With r2SCAN ΔSCF on r2SCAN+rVV10 geometries, we obtain for a surface Ru atom (bonded to 9 Ru, and to Cl and Mo of the adsorbate; 0.1 Å above the adsorbate-free surface's top heavy atom) beside the adsorbed product of the step MoO2Cl2 → MoOCl2* + O* on bare Ru(0001) slab (adsorbed at an areal density of 0.99/nm²) (remark: its lab check passed, but had no case like this; the product may have lower forms) a Ru 3d5/2 BE (vs. EF, one-point calibration to experiment) of 279.82 eV, a XPS chemical shift of Ru 3d5/2 from the substrate component of -0.18 eV, a Ru 3d5/2 core-level shift excluding final-state screening, relative to the same line of the substrate of -0.16 eV and a final-state (screening) contribution to the Ru 3d5/2 binding energy shift from the substrate line of -0.02 eV.
With transition-state theory on r2SCAN+rVV10, we obtain for H2 adsorbed on a full inhibitor layer of 3-hexyne (bound by hexyne + H* → C6H11*; 2.5 per nm²) on amorphous HfO2 surface bearing 6.7 OH groups per nm² (supercell area 1.19 nm², p_gas = 10 Pa) (remark: this method missed its lab check on layers' densities and losses; one patch of a glass that a learned potential made) a log10(θ) at adsorption-desorption equilibrium for the intact molecule, 250 °C, reactions ignored of -8.3.
Calculations on a Ga atom (bonded to 4 O at 1.83 to 1.90 Å) in amorphous 2:2:1 indium-gallium-zinc oxide (sample 8, generated by quenching, no defect introduced) with r2SCAN with semicore states (remark: such values missed their lab check; a learned potential made the glass) yield a ⁷¹Ga C_Q of -14.8 MHz.
With HSE06 ΔSCF on r2SCAN+rVV10 geometries, we obtain for an N atom (bonded to 3 C) of gaseous 2-dimethylaminoethanol (Hdmae) (one molecule in free space) a N 1s core ionization energy (vacuum-level reference, calibrated using one measured peak) of 405.04 eV and a ΔBE(N 1s) vs. gas-phase NH3 (reference N bonded to 3 H) of -0.48 eV.
Calculations on the reaction [C6H4N3]H* + Hf(NMe2)4 → [C6H4N3]Hf(NMe2)3* + HNMe2 (Hf(NMe2)4 = tetrakis(dimethylamido)hafnium) at a full inhibitor layer of benzotriazole (bound by benzotriazole → C6H5N3*; 2.0 per nm²) on W(110) (clean surface) (supercell area 1.48 nm², p_gas = 10 Pa) with transition-state theory on r2SCAN+rVV10 (remark: not checked against measurements; with estimated vibrations) yield a log10 of the site-normalized net reaction rate in s⁻¹ at 150 °C, with competing channels neglected of 3.9, a log10 of the site-normalized net reaction rate in s⁻¹ at 250 °C, with competing channels neglected of 2.2 and a log10 of the site-normalized net reaction rate in s⁻¹ at 350 °C, with competing channels neglected of 0.8.
Calculations on the etch step (*Si)SiF3 + HF(g) + H2O(g) → *SiH + H2O(g) + SiF4(g) (HF breaking the last Si-Si back bond, with H2O as the proton's relay; once the site has reacted with 2 HF) on Si(111) with one H on each top Si atom (lateral cell area of 1.15 nm²) with HSE06-D3(BJ)//r2SCAN+rVV10 with a ωB97M-V cluster correction (remark: not checked against measurements; the product probably lies well above its usual form) yield an overall reaction energy, separated reactants to separated products of -0.96 eV.
Calculations on the Zn_Ta defect 1.2 Å beneath the Si-terminated (10-12) surface of TaSi2 with BEEF-vdW on rescaled rev-vdW-DF2 geometries (remark: the same calculation in rev-vdW-DF2 missed its lab check on pure metals) yield a formation energy of substitutional Zn on the Ta site (referenced to the elemental solids) of 1.71 eV and an E_seg (vs. equivalent site 4.2 Å deep, negative when this site is preferred) of -2.04 eV.
Calculations on the reaction Si-H* + SiMe3(NMe2) → Si-SiMe3* + HNMe2 (SiMe3(NMe2) = (dimethylamino)trimethylsilane) on Si0.5Ge0.5(100)-(2×1) with the dangling bond of each dimer atom saturated by one H (lateral cell area: 1.22 nm²) with r2SCAN+rVV10 (remark: one random arrangement of the alloy) yield a H–N separation at the saddle point for the bond that forms of 1.02 Å, a Si-Si separation at the saddle point (bond formed in the reaction) of 2.58 Å, a dTS(Si–H) of the bond cleaved in the reaction of 2.60 Å and a minimum possible magnitude of the transition state's imaginary frequency of 77 1/cm.
With DD-PBE0, we obtain for interstitial O in loosely packed, low-density amorphous InGaZnO4 (4.75 g/cm³) (at a site where it rests at charge 0 as a peroxide ion, with O bonded to Ga at 1.90 Å, In at 2.28 Å, and O bonded to Zn at 2.15 Å, In at 2.25 Å, In at 2.26 Å) (remark: a learned potential made the glass; not checked against measurements, and a related check on crystals missed; a single hole may be bound too weakly; one site in one model) a (0/-) level's depth below the conduction band minimum of 1.29 eV and a (0/-) level relative to the valence band maximum of 2.85 eV.
With PBEsol ΔSCF on HSE06 geometries, we obtain for an O atom (bonded to 1 H at 0.97 Å, 2 Zn at 1.99 to 2.02 Å and 1 In at 2.28 Å; bonded to the added H; 1.0 Å into the amorphous InGaZnO4 from the interface) at interstitial H (charge +1; 0.1 Å into the amorphous InGaZnO4 from the interface) in a stack of amorphous InGaZnO4 with an amorphous SiO2 overlayer (model #2) (remark: atoms' shifts narrowly missed their lab check; one small model of the interface) an EB − ⟨EB⟩ for O 1s (average taken inside the amorphous InGaZnO4 without the defect) of 2.45 eV, an O 1s ΔBE (initial-state part, ref. mean BE inside a-InGaZnO4 without the defect) of 1.64 eV and an O 1s binding energy shift arising from final-state effects, relative to the average line inside the amorphous InGaZnO4 in the absence of the defect of 0.81 eV.
With r2SCAN+rVV10, we obtain for polar orthorhombic (Pca21) ZrO2 with Ce on 12.5% of the cation sites, with the dopants filling adjacent cation planes in turn, normal to the polar phase's c axis (stress-free, Zr28Ce4O64 cell, uniform polarization reversal through the tetragonal structure) a mean displacement of the anion sublattice relative to the cation sublattice of 0.521 Å and an anion effective charge Z_eff averaged over its displacement of -1.96 e.
Calculations on Zn_W in a-W2N (average over sites) with r2SCAN (remark: not checked against measurements; a learned potential made the glass) yield a substitutional defect formation energy (bulk Zn and bulk W reservoirs) of 0.17 eV.
With ωB97M-V/C-PCM//B3LYP-D4, we obtain for Si–O bond cleavage in Si(OH)3-OSiF3 (a cluster model of SiO2) by HF in aqueous solution (3 extra explicit H2O, [etchant] = 1 M, associative pathway) (remark: this method missed its lab check; the change with temperature is unreliable) a log₁₀(k_TST/s⁻¹) per bond (80 °C, [etchant] = 1 M) of 3.7.
With HSE06, we obtain for Co on Si's site in 4H-SiC (P63mc) (4H polytype, charge -2, spin 3/2, on the hexagonal site of Si, about C3v symmetry, nucleus: C with 3 Si at 1.82 Å and 1 Co at 2.03 Å, 2.03 Å from the atom with the most spin) a smallest-magnitude principal component of the carbon-13 HFC tensor of -1.07 MHz, a ¹³C hyperfine tensor eigenvalue with the second-largest absolute value of -1.07 MHz, a largest-magnitude principal value of the ¹³C hyperfine tensor of 3.98 MHz and a core-polarization contribution to the ¹³C isotropic hyperfine coupling constant of -0.52 MHz.
Calculations on an oxygen dopant on an arsenic site next to a gallium vacancy defect in GaAs (charge 0, spin 1, about Cs symmetry, nucleus: O with 3 Ga at 2.00 Å, part of the defect, 4.43 Å from the atom with the most spin) with r2SCAN on HSE06 geometries yield a quadrupolar coupling constant χ of oxygen-17 of 7.33 MHz and a Voronoi spin population of the atom of 0.004 electrons.
With rev-vdW-DF2, we obtain for Ti on Mo's site beside O on S's site in free-standing monolayer 2H-MoS2 (remark: not checked against measurements) an Eb (neutral pair from neutral constituents, > 0 is attractive) of 0.48 eV.
With r2SCAN, we obtain for a Ga atom (bonded to 4 O; 2.45 Å from the defect) at interstitial H (charge -1; as a hydroxyl; nearest metals Ga at 2.5 Å, Zn at 2.8 Å, In at 2.9 Å, Ga at 3.0 Å and Zn at 3.3 Å) in amorphous 1:1:2 indium-gallium-zinc oxide (remark: not checked against measurements; a learned potential made the glass; metals trap two of the electrons, and in HSE06 such forms are almost never as stable as charge +1; includes a lasting rearrangement of the glass; without the cell's charged background, about 0.2 eV higher per unit of positive charge; with the core hole its sign may differ) a ΔEB(Ga 1s, initial state) with respect to the pristine-film Ga average of 0.06 eV and a ΔEB(Ga 1s, initial state) with respect to the same site in the defect-free cell of 0.24 eV.
Calculations on CHNC(CH3)NC* dissociation into CH3C(N)NC* and CH* on the Al/Co-terminated CoAl(110) surface with harmonic transition-state theory on RPBE//rev-vdW-DF2 yield a log10 k_fwd (s⁻¹) at 200 °C of 1.0, a log10 k_fwd (s⁻¹) at 300 °C of 3.0 and a log10 k_fwd (s⁻¹) at 400 °C of 4.4.
Calculations on an In atom (bonded to 5 O at 2.05 to 2.23 Å) (the lower in coupling of 2 such) in amorphous In-Zn mixed oxide with a molar In-to-Zn ratio of 5:1 (sample 2, generated by quenching, no defect introduced) with HSE06 on r2SCAN geometries (remark: such values missed their lab check, which had only other elements; a learned potential made the glass) yield a ¹¹⁵In quadrupole coupling C_Q (eQV_zz/h) of 187 MHz.
Calculations on a carbon dopant on a nitrogen site next to a nitrogen vacancy defect in AlN (charge -1, spin 1/2, about Cs symmetry, nucleus: N with 4 Al at 1.86 to 1.91 Å, 1.9 Å from the atom with the most spin, mean of 2 alike) with HSE06 (remark: the sign means little, as η is near 1) yield an e²Qq/h (¹⁴N) of 0.27 MHz and a η_EFG of 0.95.
With PBEsol, we obtain for the band of the bend of OH bonded to Si (mixed with the Si-O stretch of OH bonded to Si; the higher in wavenumber of 2 such; 4 modes per cell) at the reacting site after the step Hf-O-H* + HfCl4 → Hf-O-HfCl3* + HCl (earlier: HfCl4 binds at O-H and loses Cl as HCl, then H2O replaces the grafted group's Cl with OH, releasing HCl (three times)) on alpha-cristobalite SiO2 (101) surface carrying 4.9 × 10¹⁴ single silanols/cm² (lateral cell size 1.6 nm²) (remark: not checked against measurements; the product may have lower forms; rough, from few k-points) an infrared band strength per cell, summed over the two in-plane axes of 490 km/mol.
With r2SCAN+rVV10 with PBEsol's Born charges and ε∞, we obtain for TiO2:Al (rutile, 2 Al_Ti + 1 V_O in 8 f.u.) (pseudomorphic (110) film on SnO2, lowest-energy arrangement identified, space group P1, parent rutile axes, a ≤ b, single-domain constant-strain response at 0 K) (remark: this method missed its lab check; the cell is polar, so this may be a frozen ferroelectric's response; undoped rutile TiO2 comes out much too soft) a relative permittivity normal to the film between −1 and +1 MV/cm of 52.3, a field-induced polarization perpendicular to the film at 1 MV/cm, for the stiffer field polarity of 4.50 μC/cm² and an energy stored per unit volume at a through-thickness field of 1 MV/cm of the stiffer polarity of 2.17 J/cm³.
With r2SCAN, we obtain for a Zn atom (bonded to 4 O; 3.14 Å from the defect) at interstitial H (charge -1; as a hydroxyl; nearest metals Ga at 2.3 Å, Ga at 2.5 Å, Ga at 2.6 Å, Zn at 3.1 Å and Zn at 3.1 Å) in amorphous Ga-Zn oxide (Ga:Zn = 1:2) (remark: not checked against measurements; a learned potential made the glass; metals trap two of the electrons, and in HSE06 such forms are almost never as stable as charge +1; without the cell's charged background, about 0.2 eV higher per unit of positive charge; with the core hole its sign may differ) a ΔEB(Zn 1s, initial state) with respect to the pristine-film Zn average of -0.30 eV and a ΔEB(Zn 1s, initial state) with respect to the same site in the defect-free cell of -0.45 eV.
With BEEF-vdW on rescaled rev-vdW-DF2 geometries, we obtain for C migration toward the interior of molybdenum at its stepped (321) surface (C coverage 1.8 atoms/nm², from the most stable surface site to the most stable subsurface site up to 2.15 Å deep) an overall activation energy (no ZPE) of 1.77 eV.
With HSE06 on r2SCAN geometries, we obtain for an O atom (bonded to 2 In and 2 Ga; 3.59 Å from the defect) at interstitial H (charge -1; as H on metal; nearest metals Ga at 1.7 Å, Ga at 1.8 Å, In at 2.7 Å, Zn at 3.0 Å and Ga at 3.3 Å) in amorphous 2:1:2 indium-gallium-zinc oxide (remark: such values missed their lab check; a learned potential made the glass; usually not the lowest form at this charge; the sign means little, as η is near 1) a ¹⁷O quadrupole coupling C_Q (eQV_zz/h) of 2.01 MHz.
Calculations on the gas-phase reaction BCl2(NHtBu) → BCl2(NH2) + Me2C=CH2 with transition-state theory on ωB97M(2)//PBE0-D3(BJ) (remark: not checked against measurements) yield a log10 k∞ (s⁻¹) at 200 °C of -19.2, a log10 k∞ (s⁻¹) at 300 °C of -13.3 and a log10 k∞ (s⁻¹) at 400 °C of -9.1.
Calculations on gaseous YI2⁻ (singlet, anion of: yttrium diiodide) with ωB97X-D3(BJ) yield a harmonic frequency 1 of 4 (lowest to highest) of 17 1/cm, a harmonic frequency 2 of 4 (lowest to highest) of 23 1/cm, a harmonic frequency 3 of 4 (lowest to highest) of 134 1/cm and a harmonic frequency 4 of 4 (lowest to highest) of 241 1/cm.
With r2SCAN (VASP), we obtain for Se on P's site at the antiphase boundary on (110) in GaP (F-43m) (after sliding sideways from the ideal structure, charge +1) (remark: not checked against measurements) an E_seg at the site nearest the fault plane, negative for binding of 0.528 eV and a segregation energy at the lowest-energy site near the fault (negative = bound) of -0.008 eV.
Calculations on the sublimation Rh2(C11H19N2)4(s) → Rh2(C11H19N2)4(g) (C11H19N2 has SMILES CC(C)(C)c1cc(C(C)(C)C)[n-]n1) (molecular crystal, space group C2/c, 2 formula units per primitive cell) with rev-vdW-DF2 (remark: this method missed its lab check on differences between like compounds) yield a change in zero-point vibrational energy (ZPVE) upon sublimation of -1.9 kJ mol⁻¹.
Calculations on CH3* → CH2* + H* on the Si-terminated NbSi2(10-12) surface with r2SCAN+rVV10//rev-vdW-DF2 (remark: not checked against measurements) yield a reaction energy E_rxn, non-interacting separate adsorbates of 0.06 eV.
Calculations on a C atom (in C6H6N; bonded to N and 2 C) of the adsorbed product of the step NH2* + aniline → NHPh* + NH3 on (NH2 + H)/GaN(10-10) (one Ga-NH2 bond per top Ga, one N-H bond per top N) (adsorbed at an areal density of 1.01/nm²) with HSE06 ΔSCF on r2SCAN+rVV10 geometries (remark: its lab check passed, but had no case like this; the product may have lower forms) yield a C 1s binding energy (referenced to the vacuum level of the adsorbate-free surface, calibrated to one measured line) of 289.69 eV.
With LDA, we obtain for wurtzite Al0.67Sc0.33N with B on 8.33% of the cation sites ((0001) film at -3% biaxial strain, one quasi-random Al28Sc16B4N48 cell, uniform polarization reversal through the layered hexagonal structure) a c-axis spontaneous polarization, half the polarization change on switching of 118.1 μC/cm².